With r2SCAN, we obtain for the point defect $\mathrm{Zr_{Y}}$ in Y$_{2}$MnS$_{4}$ in I4$_{1}$/amd (1 in 8) (remark: doubtful: the moment doesn't fit the electron count, so bands are partly filled on this k-mesh) a net spin moment of the cell of 19.11 μB and a largest spin moment on one atom of 4.402 μB. Calculations on the point defect $\mathrm{As_{P}}$ in LaPt$_{2}$SnP in Cmme (1 in 6) with r²SCAN+D3(BJ)-ATM (remark: doubtful: it includes the strain energy of another functional's geometry) yield a substitution energy of 0.3 eV. Calculations on Pd2AgCuIn in R3m with PET-OMAD-S (machine-learned potential) yield a lowest optical phonon at the zone centre (negative if imaginary) of 55.81 cm⁻¹. With v2-sregTM, we obtain for the (10$\bar{1}$1) face of Ru$_{2}$Pt$_{3}$ in R$\bar{3}$m (7.0 Å film) a work function of 5.3 eV. With r²SCANh, we obtain for a neutral Sb-on-As antisite in B4PAsSb2 in I-42m (32-atom cell) a calculated widest gap near the Fermi level of 1.334 eV and a calculated gap between filled and empty levels of 1.334 eV. Calculations on the point defect $\mathrm{C_{N}}$ (site 3 of 4) in ordered Zr$_{0.375}$Ti$_{0.625}$N in R$\bar{3}$m (12.5% C) with TASK yield a density of states within about 0.4 eV of the Fermi level of 0.342 states/eV per atom. Calculations on the point defect $\mathrm{Hg_{Cu}}$ in delafossite YCuO$_{2}$ in R$\bar{3}$m (1 in 7) with r2SCAN yield a net spin moment of the cell of 1 μB and a largest spin moment on one atom of 0.199 μB. With MACE-MPA-0 (machine-learned potential), we obtain for the (010) face of TiCo$_{6}$Al$_{5}$ in Cmmm (12.0 Å film) a surface energy of 2.0 J/m².